## Zn3Cd4Tm2 in C2/m, monoclinic
PBEsol, at 300 K with vibrations results
atomic volume at room temperature with phonon contributions (PBEsol): 19.54 Å3/atom

## Hg2DyPm in Fm-3m, cubic
PBEsol, at 300 K with vibrations results
atomic volume at room temperature with phonon contributions (PBEsol): 25.63 Å3/atom